Computed values

crystal  symmetry  system  functional  remark  result  experiment
Ge2TeSe  R3m  -  HSE06+D3  -  volume 24.8 Å³ per atom  -
MgIn2Te4  I-4  -  an optimally tuned hybrid with spin-orbit coupling  -  theoretical band gap 2.07 eV  -
B4 ZnO  -  -  r²SCAN+rVV10  -  bulk modulus 154 GPa  bulk modulus 143 GPa (hexagonal, 293 K, polycrystal average from single-crystal data)
BiAl31N32  P-43m  -  HSE06  -  theoretical band gap 1.59 eV  -
CuMg2GaS4  I-42m  -  r2SCAN  -  electronic permittivity by r2SCAN 5.22  -
V5Al2  C2/m  -  r2SCAN  -  net moment 0.00 μB per atom  -
PdSnSe2  C2/m  -  r²SCAN+rVV10  -  bulk modulus 48 GPa  -
MnSn15O32  Fmmm  -  B3LYP  -  density 6.67 g/cm³; energy above competing phases 12 meV/atom  -
MnPt4  I4/m  (121) surface  r2SCAN  -  adsorption energy of whole H2O in r2SCAN -0.69 eV  -
CuGe12Si16P3  P1  interstitial iron atom  the study of a defect (r²SCAN, against HSE06's band edges)  -  defect's formation energy in mid-gap, under the growth that favours it 2.25 eV; interstitial's formation energy in mid-gap, from its element 1.40 eV  -
HfSbTe  Immm  -  r²SCAN+rVV10  -  bulk modulus 85 GPa  -
Th3Ge2(211)  P4/mbm  -  r2SCAN  -  surface energy 1.30 J/m²  -
NaInSe2  R-3m  -  r²SCAN+rVV10  -  energy of the cheapest swap of two unlike atoms 1.28 eV  -
Na3Sr2TaO6  Fddd  -  DD-RSH-CAM with spin-orbit coupling  -  theoretical band gap 7.16 eV  -
V20Si4C7P(010)  Cmm2  -  r2SCAN  -  work function 4.71 eV  -
NiRhAs(112)  Pnma  without spin polarization  r2SCAN  -  work function 4.86 eV  -
ZrTe  P4/nmm  -  r²SCAN+D4  -  energy of formation -1.01 eV per atom  -
TmPdGa2  Cmcm  -  r2SCAN  -  shear modulus 57 GPa; Young's modulus 147 GPa  -
CaPb7  P4/mmm  -  r2SCAN  -  energy of formation -0.17 eV per atom  -
Y3Si6N11  P4bm  interstitial aluminum atom  r²SCAN, against HSE06's band edges  -  defect's deepest level, from the nearer band edge 1.92 eV  -
Y2GaTe  Cmcm  -  r²SCAN+rVV10  -  bulk modulus 69 GPa  -
RbPrCdTe3  Cmcm  -  r²SCAN+rVV10  4f moments left out  net moment 0.00 μB per atom  -
K2Ag2SnTe4(110)  Fmm2  -  r²SCAN+rVV10  -  surface energy 0.34 J/m²  -
Ni2In-type Zr2Al  -  -  r²SCAN with the RPA's correction  -  mean energy of a set of vacancies with the RPA's correction 2.23 eV  -